Computed values

| Formula | Symmetry | System | Functional | Remark | Result |
|---|---|---|---|---|---|
| hexagonal ZnO | #186 | V_Zn-mediated In_Zn diffusion, wurtzite, 1- charge state | r²SCAN | - | energy barrier for migration within the (0 0 1) plane 1.16 eV; maximum saddle-point energy of jumps in which the solute moves 0.65 eV; 3D migration energy Em (upper bound) 1.21 eV |
| Si3N4 | - | B diffusing interstitially, β-phase, 1- charge state | HSE06 | this method missed its lab check | energy barrier to migration along [0 0 1] 0.84 eV |
| ZnS | - | Hf diffusing interstitially, zinc-blende, 4+ charge state | HSE06 | In r2SCAN a form with the displaced host atom further from the guest, or the host further rearranged, lies up to 0.3 eV below the lowest compact form; this method missed its lab check | migration energy for three-dimensional diffusion 0.87 eV |
| GeO2 | - | Cu diffusing interstitially, rutile, 2+ charge state, unpaired electrons: 1 | r²SCAN | this method missed its lab check | energy barrier to migration along [0 0 1] 0.40 eV |
| HfZrO4 | - | B diffusing interstitially, ordered ferroelectric, 3+ charge state | CCSD(T) embedded in RPA+ | this method missed its lab check | energy barrier to migration along [1 0 0] 0.77 eV |
| InP | F-43m | Li migration by the interstitial mechanism, zinc-blende, charge +1 | HSE06 | - | migration barrier in all three dimensions 0.62 eV |
| cubic CdTe | #216 | Mo diffusing interstitially, zinc-blende, 1+ charge state, unpaired electrons: 5 | r²SCAN | - | migration barrier in all three dimensions 0.23 eV |
| cubic BN | #216 | As diffusing interstitially, zinc-blende, 1- charge state | r²SCAN | - | migration barrier in all three dimensions 6.71 eV |
| cubic ZnTe | #216 | Zr diffusing interstitially, zinc-blende, 1+ charge state, unpaired electrons: 3 | HSE06 | The search reached its limit of time before it had tried every likely hop, so a lower path is likelier than usual; If the spin changes on the way, to 1 unpaired electrons, the barrier in r2SCAN could be as low as 1.38 eV | migration barrier in all three dimensions 2.12 eV |
| Si2N2O | - | B migration by the interstitial mechanism, orthorhombic, charge +3 | HSE06 | this method missed its lab check | energy barrier to migration along [0 0 1] 1.59 eV |
| Al2O3 | - | V_O-mediated Cl_O diffusion, corundum, 1+ charge state | HSE06 | At the highest saddle the closed shell isn't the lowest electronic state; this method missed its lab check | (0 0 1) in-plane migration barrier 5.05 eV |
| SrTiO3 | - | Co migration by the interstitial mechanism, tetragonal, charge +3, unpaired electrons: 2 | r²SCAN | If the spin changes on the way, to 4 unpaired electrons, the barrier in HSE06 could be as low as 1.76 eV; this method missed its lab check | migration energy for three-dimensional diffusion 1.83 eV |
| Ga2O3 | - | Ti migration by the vacancy mechanism, β-phase, on Ga's site, paired with a vacancy of Ga, charge -2 | r²SCAN | this method missed its lab check | energy barrier to migration along [0 1 0] 2.47 eV |
| TiO2 | P42/mnm | Mg migration by the interstitial mechanism, rutile, charge +2 | HSE06 | - | migration energy (Em) parallel to [0 0 1] 0.37 eV |
| hexagonal AlN | #186 | Co diffusing interstitially, wurtzite, 1+ charge state, unpaired electrons: 2 | r²SCAN | - | energy barrier for migration within the (0 0 1) plane 1.55 eV; 3D migration energy Em (upper bound) 2.41 eV |
| GaN | - | Ar migration by the interstitial mechanism, wurtzite, charge 0 | r²SCAN | this method missed its lab check | (0 0 1) in-plane migration barrier 1.19 eV |
| BaO | - | O vacancy hopping, rock-salt, 2+ charge state | RPA+ on r2SCAN's orbitals | not checked against measurements | migration energy for a nearest-neighbour jump of 3.92 Å 1.11 eV |
| cubic GaP | #216 | Be diffusing interstitially, zinc-blende, 2+ charge state | HSE06 | - | migration barrier in all three dimensions 0.98 eV |
| ZrO2 | - | Fe diffusing interstitially, monoclinic, neutral charge state, unpaired electrons: 2 | r²SCAN | this method missed its lab check | (1 0 0) in-plane migration barrier 2.19 eV |
| cubic CaF2 | #225 | V_Ca-mediated Sc_Ca diffusion, fluorite-type, 1- charge state | r²SCAN | - | migration barrier in all three dimensions 2.22 eV; maximum saddle-point energy of jumps in which the solute moves 2.22 eV |
| GaAs | F-43m | Si migration by the interstitial mechanism, zinc-blende, charge +2 | HSE06 | - | migration barrier in all three dimensions 1.08 eV |
| InGaAs2 | - | Cl migration by the interstitial mechanism, ordered zinc-blende, charge +1 | RPA+ on HSE06's orbitals | The program warned of gap_may_close; not checked against measurements | (0 0 1) in-plane migration barrier 1.18 eV |
| Ca3WO6 | P21/c | Ca migration by the vacancy mechanism, charge: 2, path: the easiest | HSE06 on a learned potential's paths | - | migration barrier 0.91 eV |
| Y3Al5O12 | Ia-3d | Hf migration by the interstitial mechanism, garnet, charge +4 | HSE06 | r2SCAN's barrier changed by -0.31 eV from the smaller supercell to the larger, so it may not be converged in the cell's size; In r2SCAN a form with the displaced host atom further from the guest, or the host further rearranged, lies up to 0.2 eV below the lowest compact form | migration barrier in all three dimensions 2.00 eV |
| Li8TaNb7O24 | R3 | Li migration by the interstitial mechanism, charge: 1, path: the easiest | r2SCAN on a learned potential's paths | - | migration barrier 0.84 eV |
| HfO2 | - | S migration by the interstitial mechanism, polar orthorhombic, charge -2 | RPA+ on r2SCAN's orbitals | this method missed its lab check | energy barrier to migration along [0 0 1] 1.13 eV |
| CaS | - | S vacancy hopping, rock-salt, 2+ charge state | CCSD(T) embedded in RPA+ | not checked against measurements | migration energy for a nearest-neighbour jump of 4.03 Å 2.02 eV |
| Sc2O3 | - | H diffusing interstitially, bixbyite, 1+ charge state | CCSD(T) embedded in RPA+ | this method missed its lab check | migration energy for three-dimensional diffusion 0.98 eV |
| GaSb | - | Cr diffusing interstitially, zinc-blende, 1+ charge state, unpaired electrons: 5 | r²SCAN | - | migration energy for three-dimensional diffusion 0.38 eV |
| cubic Rh | #225 | V_Rh-mediated Al_Rh diffusion, fcc | r²SCAN | - | migration barrier in all three dimensions 1.62 eV; maximum saddle-point energy of jumps in which the solute moves 0.76 eV; activation energy of the diffusion coefficient 3.46 eV; formation energy of a vacancy 1.81 eV; solute-vacancy binding energy (positive = attractive) -0.03 eV |
| Si | - | Hf migration by the interstitial mechanism, diamond-cubic, charge 0, unpaired electrons: 2 | RPA+ on r2SCAN's orbitals | If the spin changes on the way, to 0 unpaired electrons, the barrier in HSE06 could be as low as 2.17 eV; r2SCAN's gap at that k-point is only 0.40 eV in one structure, and the RPA is unsure at small gaps; r2SCAN's own value at that k-point differs by 0.38 eV from that with the cell's usual sampling, so the defect's levels disperse or its state differs | migration energy for three-dimensional diffusion 2.35 eV |
| cubic NiRh2S4 | #227 | S vacancy hopping, path: the easiest | r2SCAN on a learned potential's paths | - | migration barrier 0.93 eV |